crystal; symmetry; theory; remark; directionally averaged hole effective mass (harmonic mean) [mₑ]
Zr3HfSe8; P1; GGA-PBEsol; doubtful: the gap is so narrow that the bands may be inverted; 0.316